the (100) surface of body-centred tetragonal (P42/mnm) GaN, with water at a chemical potential of -1.0 eV from a free molecule's energy at 0 K, lowest termination found by r2SCAN+rVV10 (remark: this method missed its lab check) → specific surface energy 0.34 J/m²
(100) surface of rutile (P42/mnm) GeO2, adsorbate-free, lowest-γ termination found by r2SCAN+rVV10 (remark: not checked against measurements) → specific surface energy 1.48 J/m²